DFT results

[B3LYP] CuHFCl in R3m, no. 160: calculated smallest direct gap = 3.172 eV